{"compound": "CsAuCuCl3", "space_group": "Ama2", "system": "+0.8% uniaxial strain along [100]", "method": "PET-MAD-S 1.6 (machine-learned potential)", "E_strain [meV per atom]": 0.157, "uniaxial stress σ (positive in tension) [GPa]": 0.213}
{"compound": "Co2Ir", "space_group": "I4/mmm", "system": "under an applied pressure of 5 GPa", "method": "PW91", "calculated band gap [eV]": 0.00}
{"compound": "RhPb2", "space_group": "I4/mcm", "method": "optB86b-vdW", "average DOS within approximately ±0.2 eV of the Fermi level [states/eV per atom]": 0.546}
{"compound": "zinc blende ZnS", "system": "biaxially strained by +2.4% in the (001) plane, cell otherwise fixed", "method": "PBE", "ε_s": 10.2, "observed": "unstrained ZnS (cubic (-43m), F-43m): static permittivity 8.37"}
{"compound": "BaPbNb2O6", "space_group": "P4/mmm", "method": "SevenNet-l3i5 (machine-learned potential)", "min. optical phonon freq. at Γ (imag. as negative) [cm-1]": 23.23}
{"compound": "Sc3B5N8", "space_group": "P3m1", "method": "LDA", "mean atomic volume [Å3/atom]": 9.6}
{"compound": "Ru4GeSi3", "space_group": "R3", "method": "PBEsol", "min. optical phonon freq. at Γ (imag. as negative) [cm-1]": 149.1}
{"compound": "MgAl3", "space_group": "Cmmm", "system": "biaxial ε_∥ = -1.5%, (001) plane", "method": "MACE-MPA-0 (machine-learned potential)", "min. optical phonon freq. at Γ (imag. as negative) [cm-1]": 96.35}